Task: estimate the PBE result for a two-dimensional crystal of ordered ZrS$_{0.5}$Se$_{1.5}$.
Answer: theoretical minimum direct band gap 0.609 eV

Task: estimate the LDA result for 1T-hafnium(IV) sulfide (-1% isotropic strain within the (0001) plane).
Answer: theoretical minimum direct band gap 1.498 eV

When unstrained GaN (2H, P63mc) is measured, the band gap is 3.4 eV.
Q: What does PBE give for rock-salt GaN (space group Fm-3m) (-4.5% biaxial strain in the (001) plane)?
A: The theoretical minimum direct band gap is 2.481 eV.

Task: estimate the PBE result for tetragonal SnTi$_{2}$Ba$_{3}$O$_{9}$ (space group P4/mmm, #123) (at 4 GPa).
Answer: theoretical minimum direct band gap 2.019 eV

Q: What does rev-vdW-DF2 give for WMoSTe3 (space group P3m1) (+1% uniaxial strain along [11-20])?
A: The theoretical minimum direct band gap is 0.746 eV.

Q: What does PBEsol0 give for a two-dimensional crystal of stannic sulfide (+1% uniaxial strain along the shortest lattice vector)?
A: The theoretical minimum direct band gap is 3.376 eV.

Q: What does HSE06 give for monoclinic NbTaO$_{5}$ (space group Pm, #6) (-1.2% isotropic strain within the (001) plane)?
A: The theoretical minimum direct band gap is 4.156 eV.

Task: estimate the HSE06@PBE result for orthorhombic ordered Mo$_{0.75}$W$_{0.25}$S$_{2}$ (space group Pmm2, #25) (-0.8% isotropic strain within the (010) plane).
Answer: theoretical minimum direct band gap 1.854 eV